Relaxed structures from a DFT study of RuCp2 adsorbed on bare β-Si3N4(10-10)

They can include metastable forms and reference structures, such as a clean host or a free molecule. Learned potentials proposed many of the starting structures, and made any amorphous part.

A slab (C10H22N48RuSi36), relaxed in r2SCAN+rVV10 with the first 48 atoms held:
117
Lattice="11.5584 0 0 -1.5723 11.451 0 0 0 27" pbc="T T F"
H 10.957 0.417 5
H 8.768 2.325 5
H 6.58 4.234 5
H 4.391 6.143 5
H 2.203 8.051 5
H 0.014 9.96 5
H 4.838 0.961 6.159
H 2.649 2.869 6.159
H 0.461 4.778 6.159
H 9.831 6.686 6.159
H 7.642 8.595 6.159
H 5.454 10.504 6.159
Si 10.872 0.317 6.477
Si 8.683 2.225 6.477
Si 6.495 4.134 6.477
Si 4.306 6.042 6.477
Si 2.118 7.951 6.477
Si -0.071 9.859 6.477
N 5.232 0.477 6.955
N 9.247 0.663 6.975
N 3.044 2.386 6.955
N 7.058 2.571 6.975
N 0.855 4.294 6.955
N 4.87 4.48 6.975
N 10.225 6.203 6.955
N 2.681 6.388 6.975
N 8.037 8.111 6.955
N 0.493 8.297 6.975
N 5.848 10.02 6.955
N 9.863 10.205 6.975
N 0.355 1.511 7.179
N 9.725 3.42 7.179
N 7.536 5.328 7.179
N 5.348 7.237 7.179
N 3.159 9.145 7.179
N 0.971 11.054 7.179
Si 1.998 1.187 7.629
Si -0.191 3.095 7.629
Si 9.18 5.003 7.629
Si 6.991 6.912 7.629
Si 4.803 8.82 7.629
Si 2.614 10.729 7.629
Si 6.138 1.516 7.997
Si 3.95 3.425 7.997
Si 1.761 5.333 7.997
Si -0.427 7.242 7.997
Si 8.943 9.15 7.997
Si 6.754 11.059 7.997
N 7.272 0.6 8.902
N 5.063 2.513 8.909
N 2.905 4.429 8.905
N 0.696 6.344 8.905
N 10.074 8.235 8.907
N 7.866 10.149 8.902
N -0.005 3.278 9.334
N 7.144 7.059 9.365
N 2.764 10.879 9.366
N 1.976 1.14 9.465
N 9.155 4.957 9.463
N 4.782 8.776 9.473
Si 3.449 0.564 10.398
Si 1.149 2.508 10.393
Si 10.627 4.322 10.384
Si 8.385 6.34 10.399
Si 6.282 8.203 10.4
Si 4.011 10.184 10.4
Si 7.438 0.769 10.64
Si 2.993 4.559 10.649
Si 0.826 6.447 10.649
Si 8.015 10.332 10.642
Si 5.216 2.631 10.655
Si 10.176 8.389 10.652
Si 8.102 3.702 10.825
Si 3.703 7.543 10.824
Si -0.702 11.379 10.833
N 6.968 2.468 10.879
N 2.591 6.283 10.886
N 9.77 10.099 10.881
N 9.131 0.525 11.038
N 4.713 4.298 11.02
N 0.338 8.114 11.018
N 0.188 1.364 11.344
N 9.619 3.213 11.328
Si 5.785 5.504 11.266
Si 1.402 9.329 11.262
N 0.848 10.88 11.35
N 4.261 1.545 11.392
N 2.039 3.458 11.369
N 7.4 5.168 11.355
N -0.13 5.345 11.361
N 5.244 7.066 11.356
N 9.242 7.285 11.391
N 3.024 9.005 11.359
N 7.084 9.206 11.375
N 4.891 11.128 11.369
Si 10.124 1.65 11.86
H 0.204 3.547 12.74
H 7.786 0.039 13.102
H 8.631 10.277 13.195
C -0.195 3.27 13.708
H 9.45 4.417 13.81
C 8.481 0.076 13.933
C 8.19 10.866 13.984
C 10.173 3.792 14.311
Ru 10.098 1.566 14.482
H 1.471 2.036 14.502
C 0.529 2.532 14.68
C 8.221 0.614 15.212
C 8.696 10.985 15.299
H 7.342 1.174 15.492
C 10.177 3.395 15.671
H 9.634 10.59 15.657
C -0.198 2.614 15.901
C 9.319 0.281 16.062
H 9.414 3.616 16.402
H 0.075 2.147 16.835
H 9.427 0.569 17.097

A slab (C10H22N48RuSi36), relaxed in r2SCAN+rVV10 with the first 48 atoms held:
117
Lattice="11.5584 0 0 -1.5723 11.451 0 0 0 27" pbc="T T F"
H 10.957 0.417 5
H 8.768 2.325 5
H 6.58 4.234 5
H 4.391 6.143 5
H 2.203 8.051 5
H 0.014 9.96 5
H 4.838 0.961 6.159
H 2.649 2.869 6.159
H 0.461 4.778 6.159
H 9.831 6.686 6.159
H 7.642 8.595 6.159
H 5.454 10.504 6.159
Si 10.872 0.317 6.477
Si 8.683 2.225 6.477
Si 6.495 4.134 6.477
Si 4.306 6.042 6.477
Si 2.118 7.951 6.477
Si -0.071 9.859 6.477
N 5.232 0.477 6.955
N 9.247 0.663 6.975
N 3.044 2.386 6.955
N 7.058 2.571 6.975
N 0.855 4.294 6.955
N 4.87 4.48 6.975
N 10.225 6.203 6.955
N 2.681 6.388 6.975
N 8.037 8.111 6.955
N 0.493 8.297 6.975
N 5.848 10.02 6.955
N 9.863 10.205 6.975
N 0.355 1.511 7.179
N 9.725 3.42 7.179
N 7.536 5.328 7.179
N 5.348 7.237 7.179
N 3.159 9.145 7.179
N 0.971 11.054 7.179
Si 1.998 1.187 7.629
Si -0.191 3.095 7.629
Si 9.18 5.003 7.629
Si 6.991 6.912 7.629
Si 4.803 8.82 7.629
Si 2.614 10.729 7.629
Si 6.138 1.516 7.997
Si 3.95 3.425 7.997
Si 1.761 5.333 7.997
Si -0.427 7.242 7.997
Si 8.943 9.15 7.997
Si 6.754 11.059 7.997
N 7.269 0.6 8.907
N 5.06 2.514 8.904
N 2.895 4.417 8.901
N 0.685 6.328 8.909
N 10.088 8.248 8.904
N 7.876 10.159 8.907
N 7.174 7.098 9.334
N -0.043 3.244 9.365
N 2.767 10.877 9.366
N 1.977 1.141 9.474
N 9.157 4.954 9.464
N 4.781 8.773 9.465
Si 3.478 0.571 10.401
Si 1.204 2.548 10.4
Si 10.633 4.381 10.399
Si 8.33 6.327 10.387
Si 6.25 8.141 10.391
Si 4.01 10.155 10.398
Si 5.222 2.7 10.643
Si 3.061 4.574 10.64
Si 10.177 8.375 10.647
Si 7.372 0.754 10.653
Si 0.84 6.449 10.654
Si 8.009 10.262 10.651
Si 8.052 3.747 10.823
Si 3.726 7.519 10.832
Si -0.674 11.361 10.823
N 6.971 2.466 10.876
N 2.592 6.28 10.881
N 9.775 10.099 10.884
N 9.092 0.479 11.02
N 4.753 4.342 11.04
N 0.338 8.115 11.019
Si 10.153 1.696 11.264
N 7.363 5.181 11.329
N 5.242 7.036 11.34
Si 1.409 9.324 11.261
N 0.216 1.37 11.358
N 4.289 1.572 11.375
N 9.6 3.249 11.352
N 2.087 3.485 11.37
N -0.111 5.359 11.393
N 9.232 7.264 11.36
N 3.021 8.985 11.351
N 7.065 9.153 11.371
N 0.868 10.886 11.358
N 4.869 11.096 11.388
Si 5.744 5.469 11.86
H 7.383 7.375 12.751
H 4.449 2.945 13.115
H 2.948 5.198 13.181
C 7.183 6.923 13.715
H 8.569 5.173 13.757
C 4.392 3.645 13.94
C 3.58 4.836 13.976
C 7.865 5.798 14.284
Ru 5.669 5.434 14.484
H 5.761 8.398 14.569
C 6.379 7.525 14.715
C 4.949 3.463 15.225
C 3.625 5.363 15.288
H 5.61 2.662 15.517
C 7.496 5.721 15.649
H 3.115 6.249 15.635
C 6.575 6.789 15.918
C 4.477 4.518 16.063
H 7.828 4.978 16.358
H 6.094 6.982 16.865
H 4.742 4.668 17.099

A slab (C10H22N48RuSi36), relaxed in r2SCAN+rVV10 with the first 48 atoms held:
117
Lattice="11.5584 0 0 -1.5723 11.451 0 0 0 27" pbc="T T F"
H 10.957 0.417 5
H 8.768 2.325 5
H 6.58 4.234 5
H 4.391 6.143 5
H 2.203 8.051 5
H 0.014 9.96 5
H 4.838 0.961 6.159
H 2.649 2.869 6.159
H 0.461 4.778 6.159
H 9.831 6.686 6.159
H 7.642 8.595 6.159
H 5.454 10.504 6.159
Si 10.872 0.317 6.477
Si 8.683 2.225 6.477
Si 6.495 4.134 6.477
Si 4.306 6.042 6.477
Si 2.118 7.951 6.477
Si -0.071 9.859 6.477
N 5.232 0.477 6.955
N 9.247 0.663 6.975
N 3.044 2.386 6.955
N 7.058 2.571 6.975
N 0.855 4.294 6.955
N 4.87 4.48 6.975
N 10.225 6.203 6.955
N 2.681 6.388 6.975
N 8.037 8.111 6.955
N 0.493 8.297 6.975
N 5.848 10.02 6.955
N 9.863 10.205 6.975
N 0.355 1.511 7.179
N 9.725 3.42 7.179
N 7.536 5.328 7.179
N 5.348 7.237 7.179
N 3.159 9.145 7.179
N 0.971 11.054 7.179
Si 1.998 1.187 7.629
Si -0.191 3.095 7.629
Si 9.18 5.003 7.629
Si 6.991 6.912 7.629
Si 4.803 8.82 7.629
Si 2.614 10.729 7.629
Si 6.138 1.516 7.997
Si 3.95 3.425 7.997
Si 1.761 5.333 7.997
Si -0.427 7.242 7.997
Si 8.943 9.15 7.997
Si 6.754 11.059 7.997
N 7.284 0.626 8.926
N 5.075 2.516 8.907
N 2.88 4.417 8.908
N 0.704 6.343 8.922
N 10.061 8.227 8.903
N 7.87 10.14 8.908
N 2.783 10.888 9.339
N -0.069 3.211 9.375
N 9.307 5.117 9.376
N 4.9 8.918 9.38
N 1.957 1.119 9.466
N 6.957 6.85 9.47
Si 10.6 4.394 10.345
Si 3.955 10.078 10.342
Si 3.439 0.488 10.389
Si 1.191 2.511 10.404
Si 8.452 6.282 10.401
Si 6.168 8.247 10.409
Si 10.219 8.392 10.643
Si 7.328 0.668 10.678
Si 5.159 2.639 10.652
Si 3.014 4.537 10.654
Si 0.777 6.465 10.674
Si 8.018 10.247 10.654
Si 5.876 5.621 10.82
Si -0.658 11.33 10.805
N 4.772 4.359 10.888
N 9.767 10.093 10.878
N 9.065 0.454 11.034
N 6.879 2.36 11.039
N 2.51 6.191 11.021
N 0.343 8.123 11.069
Si 10.149 1.665 11.206
Si 7.952 3.582 11.209
Si 3.57 7.431 11.177
N 0.201 1.337 11.349
N 9.574 3.224 11.34
N 2.966 8.953 11.343
N 0.852 10.829 11.323
N 4.206 1.538 11.364
N 2.09 3.423 11.387
N 7.419 5.14 11.354
N -0.153 5.33 11.389
N 5.184 7.071 11.352
N 9.226 7.316 11.367
N 7.075 9.151 11.388
N 4.798 11.014 11.381
Si 1.332 9.268 11.859
H 3.11 11.065 12.718
H 10.436 7.859 13.154
H 1.167 6.44 13.25
H 2.405 0.641 13.745
C 2.676 10.838 13.687
C 0.801 7.09 14.029
C -0.42 7.857 13.979
C 1.513 11.439 14.268
Ru 1.308 9.224 14.486
H 4.266 9.534 14.527
C 3.348 10.081 14.681
C 1.331 7.19 15.337
C -0.623 8.433 15.252
H 10.109 9.068 15.531
C 1.484 11.07 15.636
H 2.236 6.724 15.692
C 2.618 10.23 15.893
C 0.454 8.025 16.095
H 0.728 11.35 16.354
H 2.86 9.769 16.84
H 0.597 8.32 17.124

A slab (C10H22N48RuSi36), relaxed in r2SCAN+rVV10 with the first 48 atoms held:
117
Lattice="11.5584 0 0 -1.5723 11.451 0 0 0 27" pbc="T T F"
H 10.957 0.417 5
H 8.768 2.325 5
H 6.58 4.234 5
H 4.391 6.143 5
H 2.203 8.051 5
H 0.014 9.96 5
H 4.838 0.961 6.159
H 2.649 2.869 6.159
H 0.461 4.778 6.159
H 9.831 6.686 6.159
H 7.642 8.595 6.159
H 5.454 10.504 6.159
Si 10.872 0.317 6.477
Si 8.683 2.225 6.477
Si 6.495 4.134 6.477
Si 4.306 6.042 6.477
Si 2.118 7.951 6.477
Si -0.071 9.859 6.477
N 5.232 0.477 6.955
N 9.247 0.663 6.975
N 3.044 2.386 6.955
N 7.058 2.571 6.975
N 0.855 4.294 6.955
N 4.87 4.48 6.975
N 10.225 6.203 6.955
N 2.681 6.388 6.975
N 8.037 8.111 6.955
N 0.493 8.297 6.975
N 5.848 10.02 6.955
N 9.863 10.205 6.975
N 0.355 1.511 7.179
N 9.725 3.42 7.179
N 7.536 5.328 7.179
N 5.348 7.237 7.179
N 3.159 9.145 7.179
N 0.971 11.054 7.179
Si 1.998 1.187 7.629
Si -0.191 3.095 7.629
Si 9.18 5.003 7.629
Si 6.991 6.912 7.629
Si 4.803 8.82 7.629
Si 2.614 10.729 7.629
Si 6.138 1.516 7.997
Si 3.95 3.425 7.997
Si 1.761 5.333 7.997
Si -0.427 7.242 7.997
Si 8.943 9.15 7.997
Si 6.754 11.059 7.997
N 7.285 0.616 8.9
N 5.076 2.53 8.902
N 2.892 4.417 8.905
N 0.678 6.318 8.895
N 10.061 8.222 8.896
N 7.869 10.148 8.906
N 2.799 10.915 9.345
N -0.034 3.242 9.367
N 7.141 7.062 9.369
N 1.981 1.144 9.476
N 9.16 4.961 9.476
N 4.776 8.773 9.474
Si 3.469 0.523 10.412
Si 1.217 2.535 10.405
Si 10.663 4.392 10.393
Si 8.394 6.377 10.407
Si 6.266 8.21 10.402
Si 3.966 10.168 10.413
Si 7.386 0.757 10.643
Si 5.217 2.646 10.644
Si 3.012 4.593 10.641
Si 0.841 6.516 10.626
Si 10.236 8.401 10.631
Si 8.035 10.281 10.649
Si 8.092 3.742 10.819
Si 3.697 7.586 10.822
Si -0.634 11.357 10.835
N 6.983 2.483 10.868
N 2.6 6.306 10.866
N 9.792 10.114 10.866
N 9.11 0.499 11.003
N 4.729 4.319 11.002
N 0.373 8.161 10.956
Si 10.178 1.704 11.264
Si 5.793 5.531 11.257
N 0.234 1.369 11.367
N 4.26 1.561 11.372
N 9.632 3.265 11.367
N 2.062 3.505 11.39
N 7.412 5.199 11.369
N -0.092 5.397 11.368
N 5.236 7.08 11.361
N 9.277 7.311 11.384
N 3.014 9.017 11.369
N 7.09 9.188 11.387
N 0.882 10.873 11.366
N 4.876 11.106 11.37
Si 1.37 9.282 11.731
H 1.481 4.885 13.251
H 1.23 7.613 13.334
H -1.202 8.793 13.555
C 1.069 8.926 13.586
H 10.5 5.349 13.75
C -0.298 8.935 14.134
C 1.1 5.161 14.228
C -0.284 5.38 14.502
C 1.952 9.097 14.746
H 3.029 9.14 14.687
Ru 0.771 7.246 14.943
C 1.84 5.36 15.426
H 2.909 5.267 15.534
C -0.218 9.112 15.533
C -0.403 5.698 15.888
C 1.161 9.203 15.909
H -1.061 9.152 16.206
H 10.237 5.924 16.409
C 0.913 5.698 16.459
H 1.533 9.325 16.914
H 1.158 5.91 17.488
